DFT results

- (0001) face of wurtzite-structure ZnO after hydroxylation, carrying 5.6 OH bridges per nm², surface Zn atom (bonded to 4 O; 1.3 Å below the adsorbate-free surface's top heavy atom) beside adsorbed atomic O, coverage 0.92 per nm²: r²SCAN+rVV10 (remark: the slab has an unscreened polarization field; a bond of the surface opens) minimum bond distance r_min(Zn–O) 1.95 Å, d_max(Zn–O) 2.11 Å